Simulation summary

1. ordered Mg0.5Hg0.5S (R3m, no. 160): r2SCAN cell volume per atom 24.3 Å^3/atom
2. GeSiO4 (Cc): r2SCAN computed energy band gap 5.33 eV
3. ScGe2SbTe5 (P3m1, no. 156), +1.6% strain along [1-100], no Poisson relaxation: HSE06 computed energy band gap 0.61 eV
4. ordered Sc0.75Al0.25N (R-3m, no. 166), -0.8% [0001] uniaxial strain: PBEsol E_strain 0.969 meV atom⁻¹, axial stress under uniaxial loading (tensile positive) -3.499 GPa